Calculated properties

| crystal | space group | system | functional | remark | surface energy σ [J/m2] |
|---|---|---|---|---|---|
| (101) ordered NaIn0.5Al0.5Te2 surface | I-4, tetragonal | - | r²SCAN+rVV10 | - | 0.36 |
| Ba4GeP4 | P-43n | (110) surface | r²SCAN+rVV10 | - | 0.95 |
| (001) CrCa4N4 surface | Pnma, orthorhombic | nonmagnetic calculation | r2SCAN meta-GGA | - | 0.88 |
| (321) VSbO4 surface | I41md, tetragonal | - | r2SCAN meta-GGA | may be polar | 0.93 |
| Ni2NbIn | Fm-3m | (331) surface, no spin | r2SCAN meta-GGA | - | 1.86 |
| (011) ZnLuCsSe3 surface | Cmcm, orthorhombic | - | r²SCAN+rVV10 | - | 0.51 |
| (100) perovskite ZrCaS3 surface | - | - | r2SCAN meta-GGA | - | 0.67 |
| (001) NbGaO4 surface | C2/m, monoclinic | - | r2SCAN meta-GGA | - | 0.74 |
| Co2HfAl | Fm-3m | (110) surface | r2SCAN meta-GGA | - | 2.37 |
| (310) Cd2MgTeSe2 surface | Cmc21, orthorhombic | - | r²SCAN+rVV10 | - | 0.44 |
| (110) brownmillerite In2Sr2O5 surface | Ima2, orthorhombic | - | r2SCAN meta-GGA | - | 1.26 |
| (0001) Zn6RhCa2 surface | R-3m, rhombohedral | - | r2SCAN meta-GGA | - | 0.86 |
| As2Se2S | C2/m | (001) surface | r²SCAN+rVV10 | - | 0.26 |
| (001) NbSn11Ba4O16 surface | Pm, monoclinic | - | r2SCAN meta-GGA | may be polar | 0.42 |
| (110) GaNi7Si16 surface | Fm-3m, cubic | nonmagnetic calculation | r2SCAN meta-GGA | - | 1.02 |
| CoPt3Si8 | Pm-3m | (110) surface, no spin | r2SCAN meta-GGA | - | 1.24 |
| Pt2ZnAl | P4/mmm | (101) surface | r2SCAN meta-GGA | - | 1.50 |
| (21-31) Al3IrZr2 surface | R-3m, rhombohedral | - | r2SCAN meta-GGA | - | 2.07 |
| (001) ZnCu2GeTe3S surface | Cm, monoclinic | - | r²SCAN+rVV10 | - | 0.54 |
| BaMg9Ag2 | I41/amd | (411) surface | r2SCAN meta-GGA | - | 0.84 |
| (110) AgBa2Te4 surface | P-4m2, tetragonal | - | r2SCAN meta-GGA | - | 0.42 |
| Cd2Ti3O8 | P63mc | (11-20) surface | r2SCAN meta-GGA | - | 0.86 |
| (210) ZnCo2Zr2 surface | P4/mbm, tetragonal | - | r2SCAN meta-GGA | - | 1.89 |
| Sc2MgHg | Fm-3m | (331) surface | r2SCAN meta-GGA | - | 1.22 |
| SrLaGa4 | P6/mmm | (10-13) surface | r2SCAN meta-GGA | - | 1.01 |
| (010) V2FeSe5 surface | Cmcm, orthorhombic | - | r²SCAN+rVV10 | - | 0.17 |
| YCu2Te3 | C2/m | (201) surface | r²SCAN+rVV10 | - | 0.45 |
| YHf2N3 | P63mc | (10-10) surface | r2SCAN meta-GGA | - | 1.87 |
| CaB4O7 | Pmn21 | (210) surface | r2SCAN meta-GGA | - | 1.21 |
| (111) Tb3Se4 surface | I-43d, cubic | - | r²SCAN+rVV10 | perhaps lowered by a distortion | 0.77 |
| (3-1-21) Al2Sr3O6 surface | R-3, rhombohedral | - | r2SCAN meta-GGA | may be polar | 1.21 |
| (110) Fe3Sr8N8 surface | C2/m, monoclinic | - | r2SCAN meta-GGA | - | 0.82 |